Simulation summary

ordered SnSe0.25S0.25Te0.5 in Pm / SCAN+rVV10 / conduction-band effective mass 0.24 m0
T-yttrium tantalate in I41/a / r²SCAN / conduction-band effective mass 1.87 m0
Hf2SnS4Se2 in Cm, sheet, 2 layers / DFT-LDA / conduction-band effective mass 0.48 m0
WSSe in Pnma / r²SCAN (remark: doubtful) / conduction-band effective mass 0.53 m0
NaLiAg4Cl6 in Cmmm / MS-PBEl / conduction-band effective mass 0.35 m0
ordered Cs0.5Li0.5I in P4/nmm / GGA-PBEsol / conduction-band effective mass 0.32 m0
Sn2PtSe6 in R-3, sheet, 2 layers / HSE / conduction-band effective mass 0.67 m0
Sn3PbF12 in P4/mmm / r²SCAN (remark: doubtful: the cell's symmetry or starting geometry may have kept it from a lower structure) / conduction-band effective mass 0.55 m0
Sn2PtS4Se2 in Cm / rVV10 (remark: doubtful: it relaxed to a cell whose proportions differ from the given one's by over 8%) / conduction-band effective mass 0.34 m0
Cs2SnCl3Br in I4mm / r²SCAN+SOC / conduction-band effective mass 0.27 m0
BeHgS2 in I-42d / r²SCAN+D3(BJ) / conduction-band effective mass 0.24 m0
Sr3ZnTaNbO9 in P3m1 / GGA-PBEsol / conduction-band effective mass 0.78 m0
Ti2FePdSb2 in I-42d / GGA-PBEsol / conduction-band effective mass 1.58 m0
ordered Sn0.5Ge0.5Se2 in P-42c / r²SCAN+D3(BJ) / conduction-band effective mass 0.18 m0
HgZn4S3Te2 in Cm / GGA-PBEsol / conduction-band effective mass 0.09 m0
HgZn3STe3 in Amm2 / mBEEF / conduction-band effective mass 0.08 m0